Computed values

r2SCAN+D3(BJ) gives ordered SnS₀.₅Se₀.₅Te (P3m1, No. 156) (+1% (0001) biaxial strain) a lowest q = 0 optical phonon frequency ν_opt (minus sign if imaginary) of 25.05 cm^-1.
r²SCAN gives Zr₂Co₂NiPd (C2/m, No. 12) a lowest q = 0 optical phonon frequency ν_opt (minus sign if imaginary) of 25.12 cm^-1.